Crystal; Case; Functional; Smallest bond length d(Ir–Ir) [Å]; max. Ir-Ir bond distance [Å]; Ir(surface)-N(adsorbate) bond distance [Å]
pristine iridium (111) substrate; "surface Ir atom (bonded to 9 Ir, and to N of the adsorbate; 0.1 Å above the adsorbate-free surface's top heavy atom) beside intact adsorbed tBuNH2, adsorption density 0.98 nm⁻²"; r2SCAN+rVV10; 2.72; 2.75; 2.17